{"formula": "cubic Zn2Ti3O8", "case": "substitutional niobium on the titanium site (Nb_Ti)", "xc": "DD-RSH-CAM", "remark": "further charges may be stable", "ε(+/0) − Ev [eV]": 4.69, "Ec − ε(+/0) [eV]": 1.12}
{"formula": "(21-30)-oriented hexagonal Ni2Ta9S6 surface", "sg": "P-62m, No. 189", "case": "outermost layer S, subsurface Ta, S, S (out of Ta2S), Ta, half a layer of Ta, Ta (out of TaS), S, Ni and Ta", "xc": "r²SCAN", "WF [eV]": 4.50}
{"formula": "(111)-oriented tetragonal PdAgAu2 surface", "sg": "P4/mmm, No. 123", "case": "outermost layer PdAgAu2, subsurface PdAgAu2", "xc": "r²SCAN", "outward relaxation of surface Pd atoms relative to the slab center [angstrom]": -0.06, "outward relaxation of surface Ag atoms relative to the slab center [angstrom]": 0.04, "outward relaxation of surface Au atoms relative to the slab center [angstrom]": 0.00}
{"formula": "(001)-oriented tetragonal AuSn4 surface", "sg": "I41/a, No. 88", "case": "outermost layer 2 Sn, subsurface 2 Sn and, on the other side, outermost layer Au, subsurface 2 Sn", "xc": "r²SCAN", "average surface energy [J/m2]": 0.32, "isotropic part of the mean tensile surface stress [N/m]": 0.0}
{"formula": "Ca2Sb2S5", "sg": "P21/c", "case": "(100) surface, ending in S over Ca, from the bulk band edges", "xc": "r²SCAN+rVV10", "CBM depth below vacuum [eV]": 3.06}
{"formula": "β-silver metavanadate", "sg": "Cm, No. 8", "case": "substitutional molybdenum on the vanadium site (Mo_V), site at 0.42 0 0.64, multiplicity 2, Wyckoff letter a", "xc": "r²SCAN with HSE06 band edges", "remark": "further charges may be stable", "no. of unpaired e⁻ (charge +1)": 0.00, "no. of unpaired e⁻ (charge 0)": 1}
{"formula": "barium fluoride (BaF2)", "case": "fluorine vacancy diffusion, fluorite-type, 1+ charge state", "xc": "RPA+ on HSE06's orbitals", "single-hop diffusion barrier at the shortest hop distance of 3.10 Å [eV]": 0.39}
{"formula": "tetragonal AcSF", "sg": "P4/nmm, No. 129", "case": "fluorine self-interstitial (F_i), growth conditions most conducive to defect formation", "xc": "r²SCAN with HSE06 band edges", "defect formation energy at mid-gap [eV]": 1.97}
{"formula": "α-quartz SiO2", "sg": "P3221", "case": "Zn on Si's site, in the growth that favours it most", "xc": "r²SCAN with HSE06 band edges", "remark": "further charges may be stable", "energy of formation for net charge -1 with the electron chemical potential at the VBM [eV]": 6.65, "energy of formation for net charge -2 with the electron chemical potential at the VBM [eV]": 11.10}
{"formula": "La2Ag2O2TeSe", "sg": "P4mm", "case": "Te vacancy", "xc": "DD-RSH-CAM", "ε(2+/+) − Ev [eV]": 0.81, "Ec − ε(2+/+) [eV]": 1.55, "ε(+/0) − Ev [eV]": 0.82, "Ec − ε(+/0) [eV]": 1.55}
{"formula": "LaRu3Si2", "sg": "P6/mmm", "case": "(0001) surface, ending in 3 Ru over LaSi2 and, on the other side, ending in LaSi2 over 3 Ru", "xc": "r²SCAN", "average surface energy [J/m2]": 2.40, "isotropic part of the mean tensile surface stress [N/m]": 2.9}
{"formula": "(10-11)-oriented hexagonal K3Nb3O6(BO3)2 surface", "sg": "P-62m, No. 189", "case": "outermost layer half a layer of NbO, subsurface K, from the bulk band edges", "xc": "r²SCAN", "CBM depth below vacuum [eV]": 3.17}
{"formula": "(001)-oriented tetragonal Ag2HgSiTe4 surface", "sg": "I-42m, No. 121", "case": "outermost layer half a layer of Ag, subsurface 2 Te", "xc": "r²SCAN+rVV10", "outward relaxation of surface Ag atoms relative to the slab center [angstrom]": -1.32}
{"formula": "wurtzite zinc telluride", "case": "substitutional holmium on the zinc site (Ho_Zn), growth conditions most conducive to defect formation", "xc": "r²SCAN+rVV10 with HSE06 band edges", "energy of formation for net charge +1 with the electron chemical potential at the VBM [eV]": 0.59, "energy of formation for net charge -1 with the electron chemical potential at the VBM [eV]": 4.22, "energy of formation for net charge -2 with the electron chemical potential at the VBM [eV]": 6.74, "energy of formation for net charge -3 with the electron chemical potential at the VBM [eV]": 8.83}
{"formula": "monoclinic hafnia", "case": "complex of substitutional nitrogen on the oxygen site and substitutional sulfur on the oxygen site (N_O–S_O)", "xc": "r²SCAN", "remark": "N_O–S_O(+5) may not be converged; the host may rearrange around N_O–S_O(+3); a level of N_O–S_O may be missing", "ε(5+/3+) − Ev [eV]": 0.69}
{"formula": "tetragonal CuInGeSe4", "sg": "I-4, No. 82", "case": "substitutional nitrogen on the selenium site (N_Se)", "xc": "r²SCAN+rVV10 with HSE06 band edges", "photoluminescence linewidth at 300 K for recombination of a conduction-band electron with the defect in charge state 0 [eV]": 0.24}